ordered Cd0.5Hg0.5S (space group #115) by GGA-PBE → formation energy referenced to the F-43m phases of HgS and CdS 4.008 meV/atom
ordered Cd0.25Hg0.75S (space group #215) by GGA-PBE → formation energy referenced to the F-43m phases of HgS and CdS 3.209 meV/atom